Calculated properties

compound; case; method; remark; ionic polarization P_ion (nominal charges) [μC/cm²]
perovskite CaTiO3 with 1 Y_Ti and 1 Nb_Ti substitutions in 8 formula units; minimum-energy configuration among those sampled, fully optimized, P1 symmetry, a ≤ b ≤ c in pseudocubic notation; DFT-LDA; "not checked against measurements; the cell is polar, so this may be a frozen ferroelectric's response; includes local shifts around the defects"; 4.5
perovskite cell of 4 SrTiO3 units with 1 of its titanium atoms replaced by hafnium; pseudomorphic (001) layer, equibiaxial strain -2%, crystal symmetry P4, pseudocubic axis convention a ≤ b; DFT-LDA; "not checked against measurements; for one orientation of the dopants; the cell is polar, so this may be a frozen ferroelectric's response; omits the quantum motion that keeps real SrTiO3 non-polar; includes local shifts around the defects"; 10.1
perovskite phase of KNbO3; film orientation (001), biaxial strain +1%, space group Amm2 (No. 38), pseudocubic frame with a ≤ b; DFT (PBEsol); "not checked against measurements; the cell is polar, so this may be a frozen ferroelectric's response"; 27.1
rutile cell of 8 TiO2 formula units in which zirconium replaces 1 of the titanium atoms; (110) epi layer, fully strained to MoO2, sp. gr. Cm, ideal rutile cell setting, a ≤ b; r²SCAN+rVV10; "not checked against measurements; for one orientation of the dopants; the cell is polar, so this may be a frozen ferroelectric's response; undoped rutile TiO2 comes out much too soft; includes local shifts around the defects"; 5.3